Simulation summary

Calculations on Ac2Cs3LaS6 in C2/m, monoclinic with r²SCAN+rVV10 yield an energy above hull of 3 meV/atom, a cohesive energy of 4.92 eV/atom, a density of 4.84 g/cm³ and a formation energy with spin-orbit coupling of -2.189 eV/atom.
Calculations on Hf2IrRu in Cmcm, orthorhombic with r2SCAN yield an elastic constant (C44) of 82.8 GPa, an elastic constant (C55) of 101 GPa and an elastic constant (C66) of 26.4 GPa.
With r2SCAN, we obtain for Ba4Hf3O10 in I4/mmm, tetragonal an elastic constant (C11) of 294 GPa, an elastic constant (C12) of 73.4 GPa, an elastic constant (C13) of 75.7 GPa, an elastic constant (C33) of 253 GPa, an elastic constant (C44) of 64.0 GPa and an elastic constant (C66) of 85.5 GPa.
With r²SCAN+rVV10, we obtain for HgINO3 in Pnma, orthorhombic an electron mass within layers of 1.0 m_e, an electron density of states mass of 1.7 m_e, an effective density of conduction states at 300 K of 5.4e+19 per cm³, a distance to the next conduction band of 0.07 eV, a hole mass of 6.4 m_e and a hole mass within layers of 5.3 m_e.
With r2SCAN, we obtain for ZnIn4 in I4/mmm a volume of 24 Å³ per atom.
Calculations on CdLiNi4 in F-43m, cubic with r2SCAN yield a computed band gap of 0.0 eV.
Calculations on Ag2AuBa6Ir in P2_1/c, monoclinic with r2SCAN yield a volume of 41 Å³ per atom.
With r2SCAN, we obtain for Mn5P4 in I4/m, tetragonal a shear modulus of 46.0 GPa, a Young's modulus of 102 GPa, a Poisson ratio of 0.11, a density of 4.84 g/cm³, a hydrostatic bulk modulus of 43.6 GPa and a universal anisotropy index of 0.73.
With r²SCAN+rVV10, we obtain for As4BiSn3 in Cmmm, orthorhombic a bulk modulus of 74 GPa.
Calculations on Be7Rh5 in Immm, orthorhombic with r2SCAN yield a permittivity at 633 nm (ε1) of 1.8 and a permittivity at 633 nm (ε2) of 19.
Calculations on Zr4TiGa3 in Pmm2 with r2SCAN yield a permittivity at 633 nm (ε1) of 0.04 and a permittivity at 633 nm (ε2) of 22.
With r²SCAN + SOC, we obtain for Ba2CePoO6 in R-3 a valence spin splitting of 0.00 meV, a valence spin splitting coefficient α of 0.00 eV Å, a conduction spin splitting of 0.00 meV and a conduction spin splitting coefficient α of 0.00 eV Å.